Calculated properties

At the PBEsol level, the band of the bend of CH bonded to two C and Hf (mixed with the Si-O stretch of OH bonded to Si; the 5th highest in wavenumber of 6 such; 2 modes per cell) at the reacting site after the step O-H* + HfCp(NMe2)3 → O-Hf(C5H5)(NMe2)2* + HNMe2 on α-cristobalite SiO₂(101) surface with 4.9 single silanol groups per nm² (cell area 1.6 nm²) (remark: not checked against measurements; the product may have lower forms; rough, from few k-points) shows an infrared intensity (per cell, summed over both in-plane directions) of 74 km/mol.